First-principles data

| Formula | Symmetry | Case | Method | Remark | Result | lab value |
|---|---|---|---|---|---|---|
| In3Al5PAs7 | Pm | - | DD-r2SCANH | - | calculated widest gap near the Fermi level 2.103 eV; calculated gap between filled and empty levels 2.103 eV | - |
| NiLa5Te2 | Pbam | - | PBEsol | - | lowest optical phonon at the zone centre (negative if imaginary) 31.37 cm⁻¹ | - |
| alpha-V2O5 | Pmmn | - | HSE06 | doubtful: it relaxed to a cell whose proportions differ from the given one's by over 8% | calculated widest gap near the Fermi level 3.729 eV; calculated gap between filled and empty levels 3.729 eV | band gap 2.3 eV |
| Cu2PdPt | - | (110) thin film, about 8 Å thick, with Mg for the outermost Cu | PBEsol | - | work function 4.25 eV | - |